Computed values

Within LDA, simple cubic germanium(001) surface (8.1 Å slab) is found to have a calculated Eg of 0.00 eV.

Within GW (G0W0@PBE), TaNbO5 [Cm] is found to have a calculated Eg of 4.41 eV.

Within PBEsol, the (010) surface of SnSiGe2 [Fmm2] (4.9 Å film, hydrogen-capped) is found to have a calculated Eg of 1.30 eV.

CoCu(100) surface [C2/m, monoclinic] (4.0 Å slab) was studied in r2SCAN, where its calculated Eg equals 0.00 eV.

tetragonal lanthanum oxide chloride(100) surface (8.1 Å slab) was studied in PBE, where its calculated Eg equals 4.35 eV.

Pt2SiGe(010) surface [Pmc21, orthorhombic] (12.2 Å slab) was studied in rev-vdW-DF2, where its calculated Eg equals 0.00 eV.

Ti5NiPd2Si8 [Pm, monoclinic] was studied in PBEsol, where its calculated Eg equals 0.00 eV.

Within HSE06, Si3Ge3N8 [Pm, monoclinic] is found to have a calculated Eg of 4.63 eV.

Within HSE06, Bi4Te3Se3 [R-3m] is found to have a calculated Eg of 0.57 eV.

When Ga2O3 (C2/m) is measured, the band gap is 4.9 eV (bulk). Within PW91, β-gallium sesquioxide [C2/m, monoclinic] is found to have a calculated Eg of 2.00 eV.

MgPb4SnS6 [P2/m, monoclinic] was studied in HSE06, where its calculated Eg equals 0.53 eV.

Al2CS [R3m, rhombohedral] was studied in PW91, where its calculated Eg equals 0.87 eV.

Within PBE, InGaAlN3(001) surface [P21, monoclinic] (9.8 Å slab) is found to have a calculated Eg of 1.73 eV.

In the lab, PtS2 (P-3m1) shows a band gap of 0.95 eV (layer-type structure). Within rev-vdW-DF2, 1T-PtS2 [P-3m1] is found to have a calculated Eg of 0.21 eV.

An ultrathin sheet of Sn2GeSe6 was studied in r2SCAN+D3(BJ), where its calculated Eg equals 0.67 eV.

Within r2SCAN, TaNb4VN6 [P-6, hexagonal] is found to have a calculated Eg of 0.00 eV.